Relaxed structures from a DFT study of the aqueous oxidation of the Ge-Si bond of GeH(SiH3)2-SiH3 (a cluster model of SiGe) by H2O2 with HF; 3 further explicit waters, its parts already together

They can include metastable forms and fragments. Learned potentials proposed many of the starting structures.

The reactants' complex (1 F, 1 Ge, 19 H, 5 O and 3 Si atoms, singlet), relaxed in B3LYP-D4 in a continuum of water:
29
pbc="F F F"
Si 2.388 -1.353 -1.144
Ge 0.249 -1.391 -0.08
Si 0.227 -2.998 1.691
Si -1.464 -1.887 -1.671
O -1.73 0.86 2.688
O -1.466 2.059 1.94
F 1.98 2.157 -0.577
O -2.132 1.725 -0.723
O 1.174 2.245 2.027
O 0.138 1.895 -2.094
H 3.436 -0.851 -0.218
H 2.754 -2.733 -1.56
H 2.364 -0.494 -2.356
H -0.031 -0.002 0.526
H 0.481 -4.358 1.147
H -1.092 -3.005 2.377
H 1.278 -2.69 2.696
H -2.81 -1.808 -1.045
H -1.411 -0.935 -2.811
H -1.273 -3.263 -2.201
H -1.593 0.154 2.027
H -0.465 2.153 1.995
H -1.925 1.847 0.234
H -2.75 2.439 -0.942
H -0.727 1.818 -1.592
H 1.488 3.085 2.397
H 1.5 2.234 1.099
H 1.188 2.025 -1.226
H 0.225 1.075 -2.605

The products' complex (1 F, 1 Ge, 19 H, 5 O and 3 Si atoms, singlet), relaxed in B3LYP-D4 in a continuum of water:
29
pbc="F F F"
Si -0.673 -1.094 2.812
Ge 0.024 1.087 2.093
Si 2.383 1.516 2.077
Si -1.988 1.619 -0.322
O -1.424 -0.983 -3.274
O -0.511 1.261 0.323
F 0.778 0.59 -3.578
O 1.724 -1.852 -0.503
O 1.537 0.681 -1.328
O -0.948 -2.187 -0.859
H -0.583 -1.151 4.294
H 0.216 -2.128 2.227
H -2.074 -1.339 2.39
H -0.761 2.203 2.821
H 2.669 2.724 1.263
H 3.111 0.35 1.523
H 2.813 1.744 3.48
H -2.948 0.508 -0.099
H -2.537 2.85 0.301
H -1.799 1.832 -1.775
H -2.199 -0.401 -3.246
H -1.25 -3.104 -0.938
H -0.663 -0.383 -3.438
H 1.904 -1.874 0.45
H 1.703 -0.259 -1.03
H 1.127 0.638 -2.576
H 0.769 0.967 -0.769
H 0.755 -2.048 -0.587
H -1.155 -1.769 -1.733

An intermediate (1 F, 1 Ge, 19 H, 5 O and 3 Si atoms, singlet), relaxed in B3LYP-D4 in a continuum of water:
29
pbc="F F F"
Si -0.945 -3.066 -3.105
Ge 0.266 -1.358 -1.94
Si 1.18 -2.379 0.019
Si -1.126 0.59 -1.766
O -0.86 -0.194 1.127
O -0.485 0.888 0.238
F 0.057 0.11 3.374
O -1.027 3.07 1.635
O 2.04 1.554 0.696
O 1.118 2.514 2.831
H -2.145 -3.475 -2.323
H -1.416 -2.592 -4.436
H -0.119 -4.286 -3.326
H 1.469 -1.015 -2.863
H 2.182 -3.407 -0.385
H 0.128 -3.08 0.801
H 1.875 -1.417 0.912
H -0.514 1.952 -1.784
H -1.59 0.551 -3.227
H -2.455 0.38 -1.125
H -1.835 -0.156 1.145
H 1.138 1.19 0.445
H -0.325 -0.005 2.45
H -0.922 2.282 1.018
H -0.996 3.858 1.071
H 1.636 2.149 1.993
H 2.61 0.779 0.826
H 0.83 1.691 3.297
H 0.231 2.874 2.401
